Formula	Symmetry	Theory	Remark	Result
Hg5S4Te	P3m1	MACE-MPA-0 (machine-learned potential)	-	modulus of rigidity (Hill average) 13.18 GPa; Young's modulus (Voigt–Reuss–Hill average) 35.85 GPa; single-crystal elastic constant C11 60.08 GPa; single-crystal elastic constant C12 34.78 GPa; single-crystal elastic constant C13 30.84 GPa; single-crystal elastic constant C33 71.09 GPa
NbZr2SiC4	P3m1	MACE-MPA-0 (machine-learned potential)	-	modulus of rigidity (Hill average) 33.32 GPa; Young's modulus (Voigt–Reuss–Hill average) 93.19 GPa; single-crystal elastic constant C11 202.8 GPa; single-crystal elastic constant C12 131.4 GPa; single-crystal elastic constant C13 122.4 GPa; single-crystal elastic constant C33 219.0 GPa
cubic Ca6O8Pt	Fm-3m	PET-OMat-S (machine-learned potential)	-	modulus of rigidity (Hill average) 61.05 GPa; Young's modulus (Voigt–Reuss–Hill average) 153.2 GPa; single-crystal elastic constant C11 200.3 GPa; single-crystal elastic constant C12 55.95 GPa; single-crystal elastic constant C44 54.59 GPa; νH 0.255
In3GaN2As2	P3m1	PET-MAD-S 1.6 (machine-learned potential)	-	modulus of rigidity (Hill average) 39.25 GPa; Young's modulus (Voigt–Reuss–Hill average) 102.3 GPa; single-crystal elastic constant C11 140.0 GPa; single-crystal elastic constant C12 59.08 GPa; single-crystal elastic constant C13 55.91 GPa; single-crystal elastic constant C33 159.3 GPa
cubic Ca6GeO2Si	Fm-3m	LDA	-	modulus of rigidity (Hill average) 57.88 GPa; Young's modulus (Voigt–Reuss–Hill average) 136.7 GPa; maximum zone-centre vibrational frequency of the computational cell 410.1 cm^-1; νH 0.181; vL (polycrystal) 6.835 km/s; polycrystalline shear wave velocity 4.265 km/s
trigonal Cs6OS2	P-3m1	optPBE-vdW	-	modulus of rigidity (Hill average) 6.95 GPa; Young's modulus (Voigt–Reuss–Hill average) 18.49 GPa; single-crystal elastic constant C11 30.16 GPa; single-crystal elastic constant C12 9.93 GPa; single-crystal elastic constant C13 13.62 GPa; single-crystal elastic constant C33 27.72 GPa
RbNaMg2Sb2	P4mm	PET-OMat-S (machine-learned potential)	-	modulus of rigidity (Hill average) 9.57 GPa; Young's modulus (Voigt–Reuss–Hill average) 23.71 GPa; single-crystal elastic constant C11 49.92 GPa; single-crystal elastic constant C12 6.93 GPa; single-crystal elastic constant C13 9.27 GPa; single-crystal elastic constant C33 12.70 GPa
NaAgS	Cmme	PET-MAD-S 1.6+D3(BJ) (machine-learned potential)	doubtful: it relaxed to a cell whose proportions differ from the given one's by over 8%	modulus of rigidity (Hill average) 9.41 GPa; Young's modulus (Voigt–Reuss–Hill average) 25.74 GPa; νH 0.367; vL (polycrystal) 3.393 km/s; polycrystalline shear wave velocity 1.554 km/s; Debye temperature from elastic wave velocities 183.0 K